Zr2CoNiSi2 (C2/m) | r²SCAN | Debye temperature ΘD from the average sound velocity: 548.3 K
CdHg2ZnS4 (P3m1) | r²SCAN | Debye temperature ΘD from the average sound velocity: 197.9 K